{"formula": "BaCuSeF", "sg": "P4/nmm", "case": "(100) surface, 8.3 Å thick film", "xc": "HISS+SOC", "electron affinity [eV]": 1.5}
{"formula": "AcLaTl2Te2Se2", "sg": "P2/m", "xc": "DFT-HSE06", "shear modulus (Hill average) [GPa]": 17.40, "Young's modulus (Hill average) [GPa]": 43.71, "energy of mixing from AcLaTl2Se4 and AcLaTl2Te4 in the P2/m structure [meV/atom]": 28.82, "Poisson's ratio (Hill average)": 0.257, "longitudinal speed of sound in a polycrystal [km/s]": 2.821, "transverse speed of sound in a polycrystal [km/s]": 1.615}